DFT results

r²SCAN+rVV10 gives one Ne atom in amorphous HfAl2O5 (at one cell's bottleneck, centred 1.75 Å from the nearest atom of the undisturbed glass, closest contact Ne to Al 2.02 Å, at the transition state) (remark: a learned potential made the glass; bonds of the glass change; what the saddle joins is unconfirmed; the barrier is only a lower bound for its path) a net Bader charge of the neon atom of -0.08 e, a maximum atomic displacement of the glass of 0.98 angstrom, a strain energy E_strain of the host glass of 1.46 eV and a residual deformation energy of the host after guest removal of 0.39 eV. r²SCAN+rVV10 predicts that one Ne atom in ZrSiO₄ in non-crystalline form (lowest-energy interstitial site of one cell, centre 2.81 Å from the nearest pristine host atom, shortest contact with the host Ne···O 2.83 Å, static configuration) (remark: a learned potential made the glass) has a net Bader charge of the neon atom of -0.02 e, a maximum atomic displacement of the glass of 0.02 angstrom and a strain energy E_strain of the host glass of 0.00 eV.